Calculated properties

Task: estimate the BEEF-vdW result for a neutral Ga-on-P antisite (site 2 of 5) in Ga8P5As3 [R3m] (48-atom cell) (remark: doubtful: the moment doesn't fit the electron count, so bands are partly filled on this k-mesh).
Answer: total spin magnetic moment of the cell 0.954 μ_B and maximum site-projected spin moment 0.137 μ_B

Task: estimate the DFT (PBEsol) result for MnFe3Co2Ni4 intermetallic [#25] (remark: doubtful).
Answer: K0 208 GPa

Task: estimate the r2SCAN meta-GGA result for the neutral point defect Nb_Fe (site 2 of 3) in Ta2NbFe9 intermetallic [#166] (supercell size: 36 atoms).
Answer: mean outward displacement of first-shell atoms from the defect site 0.059 angstrom and maximum host-atom displacement 0.119 angstrom

Task: estimate the r2SCAN meta-GGA result for the neutral point defect V_K in KMnF2Cl2 [#12] (supercell size: 24 atoms) (remark: not the ground state).
Answer: total spin magnetic moment of the cell 15 μ_B and maximum site-projected spin moment 3.253 μ_B

Task: estimate the HSE06 hybrid DFT result for the (110) facet of TiRh4Al5 intermetallic [#123] (thickness t = 4.2 Å).
Answer: density of states within about 0.2 eV of the Fermi energy 0.445 states/eV per atom

Task: estimate the r2SCAN meta-GGA result for a (11-20)-oriented slab of HfN (hafnium nitride) (thickness of about 8 Å, with substitution of the outermost Hf by Zr).
Answer: work function Φ 3.4 eV

Task: estimate the HSE06 hybrid DFT result for Al6P5Sb [C2].
Answer: conduction-band effective mass 0.29 m_e

Task: estimate the r2SCAN-L result for MoVS2Se2 [#187].
Answer: density of states within about 0.4 eV of the Fermi energy 0.337 states/eV per atom, spin polarization P close to the Fermi level -32.17 % and maximum site-projected spin moment 0.931 μ_B

Q: What does DFT (PBEsol) give for Hf3SnO8 (hafnium tin oxide) [#215] (remark: doubtful: two programs disagree under PBEsol)?
A: The second-order elastic constant C11 is 405.0 GPa, the second-order elastic constant C12 is 153.8 GPa and the speed of sound (shear waves, polycrystal) is 2.489 km s⁻¹.

Q: What does PET-OMat-S (machine-learned potential) give for the (010) facet of Pt6Ni5Si (platinum nickel silicide) [#65] (thickness t = 5.8 Å)?
A: The surface energy σ is 2.1 J/m2.

Task: estimate the DFT-LDA result for Cd substituting for Ga in K2LiGaAs2 [Cmce] (1 in 4) (remark: doubtful: it includes the strain energy of another functional's geometry).
Answer: substitution energy 0.9 eV

Q: What does DFT (PBEsol) give for the (100) facet of V2Co2Au intermetallic [#127] (thickness t = 6.8 Å) (remark: doubtful: the cells may be in different spin or electronic states, so their differences needn't come from the stated change)?
A: The surface energy σ is 2.7 J/m2.